Simulation summary

At the OFR2 level, CaP (calcium monophosphide) (P-6m2, hexagonal) shows a formation energy of -1.15 eV/atom. According to DFT-HSE06, CsKCu2Cd2S4 (Cmm2, orthorhombic) has a V/N of 26.8 Å^3/atom. At the DFT-PBEsol level, RhNiAg4 (Pmmm, orthorhombic) (at the lattice parameters of RhPdAg4) (remark: doubtful) shows a spin polarization near the Fermi level of -21.93 %. At the optB88-vdW level, Ti4VC4 (I4/m, tetragonal) (remark: doubtful: it includes the strain energy of another functional's geometry) shows a formation energy of -0.85 eV/atom. According to optB88-vdW, CaLa2Ru (R-3m, rhombohedral) (remark: doubtful: it includes the strain energy of another functional's geometry) has a formation energy of -0.16 eV/atom. At the DFT-PBEsol level, full-Heusler VRu2Si (at a pressure of 7.5 GPa) (remark: not the ground state) shows a net magnetization of 0.19 μB/atom. At the DFT-r2SCAN level, Rb2CuBr3Cl (Amm2) (on the lattice of Rb2AgBr3Cl) shows a largest local spin magnetic moment μ_spin of 0.499 μB. According to DFT-HSE06, Cs2MoCl4Br2 (I4/mmm, tetragonal) has a formation energy of -1.54 eV/atom.